Calculated properties

Within PBEsol, V substituting for Si in ZrSiO4 (I41/amd) (1 in 8) is found to have a net spin moment of the cell of 1 μB and a largest spin moment on one atom of 0.679 μB.
AlInSe2(100) surface (P-1) (9.9 Å film) was studied in PBEsol, where its calculated band gap equals 1.19 eV.